First-principles data

| formula | space group | theory | result |
|---|---|---|---|
| Cs$_2$KScSb$_2$ | #72 | r²SCAN+rVV10 | formation energy -0.82 eV/atom |
| PdZn$_3$Al$_{12}$ | #123 | DFT-r2SCAN | product of resistivity and electron mean free path along the least favourable axis 10.1 ×10⁻¹⁶ Ω m² |
| BaCa2(AsO4)2 | R-3 | DFT-r2SCAN | average QTAIM atomic volume of Ba 22.3 Å³; average QTAIM atomic volume of Ca 12.0 Å³; average QTAIM atomic volume of As 7.5 Å³; average QTAIM atomic volume of O 14.3 Å³ |
| LaRh2GaAs | P4/nmm | DFT-r2SCAN | Rh–As nearest-neighbor distance 2.44 Å; Rh–Ga nearest-neighbor distance 2.54 Å; La–Rh nearest-neighbor distance 3.20 Å |